vdW-DF2 predicts that TaLaBa2O6 in #148 (biaxially strained by -3% in the (0001) plane) has a strain energy Es of 20.23 meV per atom and an avg. in-plane stress (+ = tension) of -5.993 GPa. PET-OMAD-S (machine-learned potential) predicts that rock-salt InSe in Fm-3m (+3% uniaxial strain along [001]) has a strain energy Es of 3.811 meV per atom and a uniaxial normal stress (compression negative) of 1.569 GPa. r2SCAN predicts that Pb5S3Se2 in #166 (-4.5% uniaxial deformation along [0001], cell otherwise fixed) has a strain energy Es of 14.56 meV per atom and a uniaxial normal stress (compression negative) of -3.796 GPa. spline MEAM (force field) predicts that bcc Mo (ε_[110] = -1%, uniaxial) has a strain energy Es of 1.366 meV per atom and a uniaxial normal stress (compression negative) of -2.760 GPa. PET-MAD-S 1.6 (machine-learned potential) gives GaIn2As2Sb in #164 (+1.12% [0001]/[1-100] shear strain) a strain energy Es of 0.312 meV per atom and a stress in shear of 0.404 GPa. optB88-vdW predicts that K2Ag2ThS4 in C2/m (+1.6% uniaxial strain along [100]) has a strain energy Es of 1.277 meV per atom and a uniaxial normal stress (compression negative) of 1.079 GPa. PBEsol gives Ba5P4 in #64 (biaxially strained by -1.5% in the (001) plane) a strain energy Es of 3.606 meV per atom and an avg. in-plane stress (+ = tension) of -1.255 GPa. PBEsol gives GaAuTi in #216 (biaxially strained by -3.6% in the (001) plane) a strain energy Es of 20.52 meV per atom and an avg. in-plane stress (+ = tension) of -4.936 GPa. r2SCAN gives zinc-blende AlAs in F-43m (-0.75% biaxial strain in the (001) plane) a strain energy Es of 0.985 meV per atom and an avg. in-plane stress (+ = tension) of -0.924 GPa. PBEsol gives GaBP2 in #156 (biaxially strained by -1.5% in the (0001) plane) a strain energy Es of 5.581 meV per atom and an avg. in-plane stress (+ = tension) of -3.967 GPa. HSE06 gives BiCoS in #31 (biaxially strained by +2.25% in the (010) plane) a strain energy Es of 11.52 meV per atom and an avg. in-plane stress (+ = tension) of 4.359 GPa. LDA gives Zn2SSe in #156 (ε_[0001] = +0.75%, uniaxial) a strain energy Es of 0.358 meV per atom and a uniaxial normal stress (compression negative) of 0.980 GPa.